First-principles data

According to ωB97M(2)//PBE0-D3(BJ), the gas-phase reaction cyclo[CH(SiCl3)CHCHCHCH] → cyclo[C(SiCl3)CHCHCHCH] + H (remark: not checked against measurements) has a molar reaction enthalpy at 298 K of 350.0 kJ mol⁻¹. At the RPBE level, WSi₂ (tungsten disilicide) in I4/mmm, No. 139 (C11b phase, hydrostatic tensile loading) (remark: past the first instability in r2SCAN) shows a mean stress σ_m in hydrostatic tension at 10% mean normal strain of 31.1 GPa, a mean stress σ_m in hydrostatic tension at 12% mean normal strain of 32.0 GPa, a mean stress σ_m in hydrostatic tension at 13% mean normal strain of 32.0 GPa and a mean stress σ_m in hydrostatic tension at 14% mean normal strain of 12.2 GPa. At the r2SCAN+rVV10 level, anatase TiO₂ (100) (bulk I41/amd, free-standing slab, 4 cation layers) (nothing adsorbed on either face) (remark: not checked against measurements) shows an interlayer spacing between cation layers 1 and 2 (numbered from the surface, averaged over both faces) of 1.481 Å and an interlayer spacing between cation layers 2 and 3 (numbered from the surface, averaged over both faces) of 2.293 Å. At the PBE0-D3(BJ) level, the gas-phase reaction YCl2(NH2) → YCl2 + NH2 (remark: not checked against measurements) shows a BDE at 298 K of 411.9 kJ mol⁻¹ and a ΔS_rxn at 298 K and 1 bar of 151 J/(mol K). At the r2SCAN+rVV10 level, polar o-ZrO₂ with 6.25% of the cations replaced by Sc and 1.56% of the O sites left vacant as compensation (film orientation (111), +1% biaxial strain, Zr₃₀Sc₂O₆₃ simulation cell, one quasi-random structure) (remark: not checked against measurements) shows an a of 5.281 Å, a lattice constant b of 5.075 Å and a c of 5.116 Å. At the ωB97M-V/SMD//B3LYP-D4 level, water attack on cluster-modeled SiGe (GeH(SiH₃)F-SiH₃) with Ge-Si bond rupture in aqueous solution (associative pathway in pure water, 3 extra explicit H2O) (remark: this method missed its lab check; ωB97M-V's barriers for Ge and SiGe are far above those from measured etch rates) shows a gas-phase electronic term ΔE‡_gas of the Gibbs energy of activation at 25 °C of 167.5 kJ mol⁻¹, a continuum solvation contribution to ΔG‡ at 25 °C of -37.9 kJ mol⁻¹, a ΔZPE‡ at 25 °C of -9.2 kJ mol⁻¹, a thermal enthalpy part of the Gibbs energy barrier at 25 °C of -0.4 kJ mol⁻¹ and a −TΔ‡S (25 °C) of 43.6 kJ mol⁻¹. According to HSE06 hybrid DFT, V_O near the m-HfO₂(001)/a-SiO₂ interface (0.6 Å into the amorphous SiO2 from interface 1, total charge 0, reaction: the O vacancy + H2 → 2 H on its cations) (remark: one path at one site in one model; a lower spin state wasn't relaxed; not checked against measurements) has a forward energy barrier of 0.42 eV and a back-reaction barrier, E_b,rev of 1.94 eV. According to HSE06 on r2SCAN geometries, an O atom (bonded to 2 In and 2 Zn; 3.42 Å from the defect) at an O vacancy (charge +2; the missing O was bonded to 1 In and 3 Zn; nearest metals Zn at 2.0 Å, Zn at 2.0 Å, Zn at 2.3 Å, In at 2.7 Å and In at 3.3 Å) in a-In-Zn-O (cation ratio In:Zn = 2:1) (remark: such values missed their lab check; a learned potential made the glass; the sign means little, as η is near 1) has a ¹⁷O C_Q of 1.81 MHz. According to one-shot HSE06 on r2SCAN+rVV10 orbitals and geometries, a freestanding (101)-oriented tetragonal Hf₀.₅Zr₀.₅O₂ (P42/nmc) thin film with a thickness of 5 cation layers (indexed with a = 3.6 Å, b = 3.6 Å, c = 5.2 Å, Hf and Zr on alternating planes, each surface with 1 × (2 F in place of one O) per 45 Å²) (remark: not checked against measurements; the k-mesh can miss a band edge) has an electron affinity χ referenced to the bulk CBM on the side with the higher vacuum level of 3.10 eV and an electron affinity from the bulk CBM at the surface with the lower vacuum level of 3.07 eV. At the r2SCAN+rVV10 level, 3-atom Mo cluster supported on α-cristobalite SiO₂(101) with a single-silanol density of 4.9 nm⁻² (remark: this method missed its lab check; reactions weren't searched for, so a lower one may exist) shows a relative energy of the surface-bond-cleaving geometry versus the lowest-lying intact geometry of -2.27 eV. According to PBE0-D3(BJ)//ωB97X-D3(BJ), the gas-phase dissociative ionization e⁻ + SeH(OtBu) → Se(OtBu) + H⁺ + 2 e⁻ (remark: not checked against measurements) has a thermochemical onset at 0 K of 16.48 eV. According to HSE06 on r2SCAN geometries, an In atom (bonded to 5 O; 3.72 Å from the defect) at interstitial H (charge -1; as H on metal; nearest metals In at 1.8 Å, In at 2.9 Å, Zn at 3.3 Å, In at 3.4 Å and Zn at 3.5 Å) in low-density amorphous InGaZnO₄ (5.24 g/cm³) (remark: such values missed their lab check, which had only other elements; a learned potential made the glass; usually not the lowest form at this charge) has a C_Q (e²qQ/h) of ¹¹⁵In of 216 MHz. At the ωB97M(2)//PBE0-D3(BJ) level, the gas-phase reaction RhCp(CO)(NCMe) → RhCp(NCMe) + CO (NCMe: acetonitrile) (remark: not checked against measurements) shows a BDE at 298 K of 231.9 kJ mol⁻¹. According to r2SCAN on r2SCAN+rVV10 geometries, reacted ZrCl4 (split into Cl3FZr (with F from the slab, on F) and Cl (on Si)) on 2×1-reconstructed Si(100) slab with both atoms of every dimer singly F-terminated (θ = 0.85 nm⁻²) (remark: other products may be lower) has an adsorbate-induced vacuum level shift relative to the adsorbate-free surface of 0.20 eV. According to ωB97X-D3(BJ), gaseous Ir(EtCp)(cod) (name: (1,5-cyclooctadiene)(ethylcyclopentadienyl)iridium) has a shortest central atom–ligand distance d(Ir–C) of 2.092 Å, a longest Ir–C distance from the central atom to a ligand of 2.287 Å and a EtCp-Ir-cod angle of 179 degrees. According to r2SCAN+rVV10//rev-vdW-DF2, the reaction NiCl2* → NiCl* + Cl* on Ni/Si-terminated NiSi(111) (remark: the same calculation in rev-vdW-DF2 missed its lab check; it probably has a faster way to split) has a forward activation barrier from the adsorbed reactant of 0.25 eV and a TS energy vs. gas-phase reactant of -3.80 eV.